* protonolysis reaction IrF6 + HN(CH3)2 → Ir(N(CH3)2)F5 + HF in the gas phase: ωB97X-D3(BJ) (remark: spin-contaminated) Ir–N internuclear separation for the new bond in the first-listed product 1.94 angstrom, Ir–N Mayer bond order in the first product (new bond) 0.92, partial atomic charge (Hirshfeld) on Ir in product 1 0.67 e
* reactant complex of the gas-phase protolysis Ir(Me-amd)(CO)2 + N2H4 → Ir(NH2NH)(CO)2 + HMe-amd, singlet; HMe-amd: N,N'-dimethylacetamidine, Me-amd: N,N'-dimethylacetamidinate: ωB97X-D3(BJ) Ir–N distance (bond broken in the reaction) 2.08 angstrom, MBO of the Ir–N bond that breaks in the reaction 1.06, H–N distance (bond broken in the reaction) 1.02 angstrom, MBO of the H–N bond that breaks in the reaction 0.96, Ir-N bond distance (bond that forms during the reaction) 3.64 angstrom, Mayer bond index of the Ir-N bond that the reaction creates 0.00